HgInPTe (space group R3m), (10-10) in-plane biaxial strain of -1.5% by HSE12s => energy relative to the unstrained cell 4.286 meV/atom, mean in-plane stress, positive in tension -1.543 GPa
CsKAg2ZrS4 (space group P2), (010) in-plane biaxial strain of +1.2% by PET-OMat-S (machine-learned potential) => energy relative to the unstrained cell 1.166 meV/atom, mean in-plane stress, positive in tension 0.521 GPa
Si7C (space group P-4m2), biaxially strained by +1% in the (001) plane, cell otherwise fixed by MEAM (force field) => energy relative to the unstrained cell 2.642 meV/atom, mean in-plane stress, positive in tension 2.372 GPa
MgB2C2 (space group Pnnm), [010]–[001] shear strain: +5.4% by LDA => energy relative to the unstrained cell 5.520 meV/atom, shear stress 3.672 GPa
Ca4ZnO5 (space group I4), [001]–[110] shear strain: +3.6% by rigid-ion Morse (force field) => energy relative to the unstrained cell 2.627 meV/atom, shear stress 1.821 GPa
Ga2S2Te (space group Cc), -1.5% uniaxial strain along [100] by PET-MAD-S 1.6 (machine-learned potential) => energy relative to the unstrained cell 0.957 meV/atom, uniaxial stress, positive in tension -0.849 GPa
A-type La2O3, uniaxially strained by +1% along [1-100] by r²SCAN => energy relative to the unstrained cell 0.422 meV/atom, uniaxial stress, positive in tension 0.879 GPa
BiTlF6 (space group R-3), biaxially strained by +2.4% in the (10-10) plane, cell otherwise fixed by GGA-PBEsol => energy relative to the unstrained cell 2.184 meV/atom, mean in-plane stress, positive in tension 0.753 GPa
Sn2Ge7Si3 (space group P3m1), [1-100]–[11-20] shear strain: +4.5% by GFN1-xTB (tight binding) => energy relative to the unstrained cell 3.201 meV/atom, shear stress 0.966 GPa
ordered Mg0.8Hg0.2S0.4Se0.6 (space group R3m), [11-20]–[0001] shear strain: +3.6% by r²SCAN => energy relative to the unstrained cell 1.579 meV/atom, shear stress 0.554 GPa
ordered CaS0.5Se0.5 (space group R-3m), +1.5% [0001] uniaxial strain, lateral dimensions fixed by MS-PBEl => energy relative to the unstrained cell 1.626 meV/atom, uniaxial stress, positive in tension 1.372 GPa
ordered Ta0.5Nb0.5SiC2 (space group P3m1), (10-10) in-plane biaxial strain of -4.5% by HSE => energy relative to the unstrained cell 74.77 meV/atom, mean in-plane stress, positive in tension -23.00 GPa